Formula; Space group; Method; Result
Cs3Pb2PaS6; C2/m, no. 12; r2SCAN+rVV10; "electron occupation of the 5p subshell per cesium atom 6.0; cesium 5p band centre (filled states only, valence band top at zero) -8.26 eV; electron occupation of the 6s subshell per lead atom 1.9; lead 6s band centre (filled states only, valence band top at zero) -6.35 eV; electron occupation of the 6p subshell per lead atom 1.5; electron occupation of the 6d subshell per protactinium atom 2.7"
Sr2Zn6Sn3; P-62m, no. 189; r2SCAN; "spectral width of the indefinite-permittivity range 0.07 eV; average interband dielectric loss factor ε″ over the 800–2500 nm band 18"
hexavanadium tridecaoxide; C2/m, no. 12; r2SCAN+U; "reflectivity (450 nm) 22 %; reflectivity (550 nm) 19 %; reflectivity (633 nm) 26 %; reflectivity (650 nm) 26 %"
K2AgAsCl6; R-3, no. 148; r2SCAN+rVV10; volume 25.9 A^3/atom